DFT results

At the DFT (r2SCAN) level, orthorhombic Ni3Zr2 (Cmcm, orthorhombic) shows a bulk modulus B0 of 142 GPa.